{"formula": "Cu(111) under 3% of biaxial compression", "xc": "r2SCAN+rVV10", "d-band centre of top-layer Cu with respect to E_F [eV]": -2.75}